Task: estimate the r2SCAN+rVV10 result for the (22-1) surface of ZnSnAsP (Cc).
Answer: surface energy 1.0 J/m2

Q: What does r2SCAN+rVV10 give for monoclinic SbSe2 (C2/m)?
A: The net magnetic moment μ is 0.0 μ_B/atom.